DFT results

| crystal | space group | case | method | remark | atomic volume [Å^3/atom] |
|---|---|---|---|---|---|
| K2PdHg2Cl8 | C2/m | -1.5% biaxial strain in the (100) plane | CHGNet 0.3.0+D3(BJ) (machine-learned potential) | doubtful: it relaxed to a cell whose proportions differ from the given one's by over 8% | 25.6 |
| Ca$_{4}$As$_{2}$HBr | R3m | R3m site ordering, fraction of unlike pairs = 30% | r2SCAN meta-GGA | - | 26.1 |